Calculated properties

Task: estimate the r2SCAN+SOC result for tetragonal LaY4 [I4/m, No. 87].
Answer: volume per atom 34.1 A^3/atom